Calculated properties

[r²SCAN (our DFT code, unrelaxed)] a-Ti₀.₃₃Si₀.₆₇/Si interface model 2 with Ga_Si in plane 2 (site 1, 4 Si in the first shell): segregation energy E_seg from the bulk = -0.28 eV, change in electron Schottky barrier height = 0.342 eV
[LDA (CP2K, on a learned potential's structure, f shell: True)] Ru (20-21) grain boundary with S at interstitial site 1 and O at interstitial site 3: GB resistance-area product (RA) = 0.879 fΩ m²
[LDA (VASP, on a learned potential's structure, mesh ang: 36)] Mo Σ13(320) grain boundary: specific grain-boundary energy = 1.929 J/m²
[HSE06 (VASP, on relaxed structures, arrangements: 3, mesh: 1, relaxer: hse06, test path: True)] Na hopping along O-Si⁴⁺-O in amorphous SiO2, model A (around 90: Si-O-Si 141° and 158°): migration energy = 0.79 eV
[r²SCAN (VASP, relaxed)] P substituting for Si in the film (site 8, 4 Ti and 5 Si neighbors) of the amorphous Ti₀.₅₀Si₀.₅₀/Si contact (wide sample 4): segregation energy E_seg from the bulk = -0.49 eV, change in electron Schottky barrier height = 0.044 eV, change in volume relative to the undoped structure = 8.90 Å³
[r2SCAN] B-for-Si substitution in layer 1 of a-Zr₀.₅₀Si₀.₅₀/Si interface sample 3 (site 2, NN: 1 Zr + 3 Si): change in volume relative to the undoped structure = -14.9 Å³, residual energy after dopant removal = -3e-05 eV, unsigned residual change in volume following dopant removal = 0.059 Å³
[kinetic Monte Carlo on BEEF-vdW (Quantum ESPRESSO)] oxygen on Ru(0001), after 100 L of O2 at 300 K: oxygen coverage θO = 0.76 ML
[CCSD(T) at the basis limit] SiH(CH₃) insertion step at the H₃Si–SeH bond: activation barrier for insertion = -31.04 kJ/mol, reaction energy ΔE = -232.77 kJ/mol
[HSE06] As migration along Si²⁺–O–Ge (Ge substituting for Si⁴⁺) at the Si(001)/SiO₂ interface (model A, across 6, ∠Si–O–Si = 136°): formation energy with respect to the atom in crystalline silicon = 3.38 eV
[HSE06 (VASP, on a learned potential's structure, mesh: 2, repeats: 2x1x1)] O–Si(IV)–O migration pathway of lithium at the interface between Si(001) and SiO₂ (structure B strained by -1.5%, around site 28, Si–O–Si bridges of 153° and 134°): formation energy with respect to the atom in crystalline silicon = -0.75 eV
[PET-MAD (a learned potential)] O on Os–Ir–Os(0001) under +4% strain: oxygen adsorption energy (θ = 1/4 ML) = -4.22 eV, adsorption energy of oxygen on increasing the coverage from 1/4 to 1/2 ML = -3.42 eV, ΔE_ads(O, 1/2 → 1 ML) = -2.81 eV, perpendicular O vibrational frequency at 1/4 ML = 479 cm^-1
[r²SCAN (our DFT code, on a learned potential's structure, mesh ang: 28, transmission mesh ang: 130)] W Σ11(332) GB + B_i (site 2) + N_i (site 3) + Si_W (loose site): GB resistance-area product (RA) = 2.306 fΩ m²
[kinetic Monte Carlo on BEEF-vdW (VASP)] oxygen adsorbed on Co(0001) after dosing 3 L O₂ at 300 K: oxygen coverage θO = 0.33 ML
[HSE06 (VASP, on a learned potential's structure)] oxygen migration along the O–Si⁴⁺–O path in a-SiO₂ (model D, site 80, Si–O–Si angles 128° and 124°): formation energy with respect to the atom in crystalline silicon = 4.18 eV
[r2SCAN] B substituting for Si in atomic plane 2 of the interface between amorphous Ti₀.₃₃(Si,Ge)0.67 and Si₀.₅Ge₀.₅ (site 1, coordinated by 2 Ge and 2 Si, sample 2): change in volume relative to the undoped structure = -10.7 Å³, residual energy after dopant removal = -0.0010 eV, unsigned residual change in volume following dopant removal = 0.18 Å³
[HSE06] P hopping along Si⁰-Si²⁺-O at a Si(001)/SiO2 interface, model B (entry 29: Si-Si 2.36 Å, Si-O-Si 143°): energy difference for the hop (final minus initial) = -0.06 eV
[r2SCAN] (10-11) grain boundary in Ru with O substituted at the large-volume site: excess volume per unit grain boundary area = 1.01 Å, GB resistance-area product (RA) = 1.063 fΩ m²
[a tunnelling model on HSE06 + spin-orbit coupling] S in a void on the film side of the a-Ti₀.₅₀(Si,Ge)0.50/Si₀.₅Ge₀.₅ interface (sample 3, site 1, coordinated by 1 Ti, 3 Ge and 2 Si): log10 of the specific contact resistivity in Ω·cm² = -8.69
[r2SCAN] Sn dopant occupying the Ge position at site 1, next to 1 Ti and 4 Ge, within amorphous Ti₀.₃₃(Si,Ge)0.67 in contact with Si₀.₅Ge₀.₅ (sample 2): change in volume relative to the undoped structure = 4.89 Å³, residual energy after dopant removal = -0.0012 eV, unsigned residual change in volume following dopant removal = 0.21 Å³
[HSE06 + spin-orbit coupling] S for Si in plane 3 (site 1, with 4 Si as neighbours) at a contact of amorphous Ti0.50Si0.50 on Si, wide sample 7: segregation energy E_seg from the bulk = -1.96 eV, change in electron Schottky barrier height = -0.235 eV
[HSE06 + spin-orbit coupling] a-Co₀.₅₀Si₀.₅₀/Si interface model 3 with B_Si in plane 2 (site 1, 4 Si in the first shell): segregation energy E_seg from the bulk = -0.4 eV, change in electron Schottky barrier height = 0.390 eV
[r²SCAN (VASP, four layers)] O/Al(111) system at an applied strain of -3%: oxygen adsorption energy (θ = 1/4 ML) = -4.52 eV, adsorption energy of oxygen on increasing the coverage from 1/4 to 1/2 ML = -4.66 eV
[r2SCAN] As_Si defect at film site 3 of Si/a-Y₀.₃₃Si₀.₆₇ interface sample 4 (coordination environment: 3 Y, 3 Si): change in volume relative to the undoped structure = 7.02 Å³, residual energy after dopant removal = 0.00074 eV, unsigned residual change in volume following dopant removal = 0.32 Å³
[the mean of r²SCAN and BEEF-vdW] O/Mo(1 ML)/Ag/Au(111): oxygen adsorption energy (θ = 1/4 ML) = -4.82 eV, work function change at 1/4 ML = -0.59 eV, energy cost of switching the first and second atomic layers with O on the surface = 1.3 eV/atom